compound & space group & theory & result \\
\hline
AgCu2F8La & I-4, tetragonal & r2SCAN & second-order elastic constant C11 127 GPa; second-order elastic constant C12 85.1 GPa; second-order elastic constant C13 39.1 GPa; second-order elastic constant C33 37.9 GPa; second-order elastic constant C44 12.8 GPa; second-order elastic constant C66 43.5 GPa \\
Cu3Mn2Pt3 & Pmmm, orthorhombic & r2SCAN & second-order elastic constant C11 256 GPa; second-order elastic constant C12 142 GPa; second-order elastic constant C13 150 GPa; second-order elastic constant C22 248 GPa; second-order elastic constant C23 153 GPa; second-order elastic constant C33 228 GPa \\
C6H7O2P & Pna21 & r2SCAN+rVV10 & second-order elastic constant C44 6.6 GPa; second-order elastic constant C55 5.9 GPa; second-order elastic constant C66 8.4 GPa \\
CaCrO3 & Pnma & r2SCAN+U & second-order elastic constant C44 118 GPa; second-order elastic constant C55 111 GPa; second-order elastic constant C66 118 GPa \\